When ScZr5 (Amm2) is calculated with r2SCAN, the atomic volume is 24 A^3/atom.

We ran r2SCAN on Rh2HfGe (Cmcm) and found that its (ρλ)_max (worst transport axis) is 26.2 ×10⁻¹⁶ Ω m².

We ran r²SCAN+rVV10 on TbScSb (P4/nmm) and found that its nearest-neighbour bond length d(Sc–Sb) is 3.05 Å and its nearest-neighbour bond length d(Tb–Sb) is 3.14 Å.

We ran r2SCAN on TiAuGa (F-43m) and found that its bulk elastic modulus is 132 GPa.